- gas-phase dissociative ionization e⁻ + Hdmae → dmae⁺ (rearranged) + H + 2 e⁻, parent molecule: 2-dimethylaminoethanol, dmae: 2-dimethylaminoethoxyl radical: B2GP-PLYP-D3(BJ)//ωB97X-D3(BJ) (remark: this method's mean absolute error is over its lab check's limit) 0 K thermochemical threshold energy 9.15 eV
- electron-induced ionization and fragmentation of an isolated Ga(OSiH₃) molecule into atomic gallium and a rearranged SiH₃O⁺ ion (2 outgoing electrons): r2SCAN-D4//ωB97X-D3(BJ) (remark: not checked against measurements) 0 K thermochemical threshold energy 11.29 eV